We ran r2SCAN+SOC on holes in SrYCuSe2S (Cmcm) and found that its Seebeck coefficient at 300 K (doping 1e+18 per cm³) is 491 μV/K, its Seebeck coefficient at 300 K (doping 1e+19 per cm³) is 300 μV/K, its Seebeck coefficient at 300 K (doping 1e+20 per cm³) is 148 μV/K and its Seebeck coefficient at 300 K (doping 1e+21 per cm³) is 62 μV/K.

We ran HSE06+SOC on electrons in the conduction band of Zn4TeSe3 (R3m) and found that its Seebeck coefficient at 300 K (doping 1e+18 per cm³) is -242 μV/K, its Seebeck coefficient at 300 K (doping 1e+19 per cm³) is -87 μV/K and its Seebeck coefficient at 300 K (doping 1e+20 per cm³) is -23 μV/K.

When electrons in LiMgPO4 (Pnma) is calculated with r2SCAN+SOC, the Seebeck coefficient at 300 K (doping 1e+18 per cm³) is -408 μV/K, the Seebeck coefficient at 300 K (doping 1e+19 per cm³) is -217 μV/K and the Seebeck coefficient at 300 K (doping 1e+20 per cm³) is -70 μV/K.

We ran r2SCAN+SOC on electrons in the conduction band of LuHCl (R-3m) (remark: The undoped crystal's own electrons and holes change the coefficient by 10 μV/K or more up to 10²¹ per cm³ at 300 K, up to 10²¹ at 600 K and up to 10²¹ at 900 K, and the second set's often at heavier doping and lower temperature too. Those values hang on the overlap, and on giving electrons and holes the same relaxation time. r2SCAN can close a real gap. HSE06 gives these bands no gap) and found that its Seebeck coefficient at 300 K (doping 1e+18 per cm³) is -23 μV/K, its Seebeck coefficient at 300 K (doping 1e+19 per cm³) is -23 μV/K, its Seebeck coefficient at 300 K (doping 1e+20 per cm³) is -24 μV/K and its Seebeck coefficient at 300 K (doping 1e+21 per cm³) is -21 μV/K.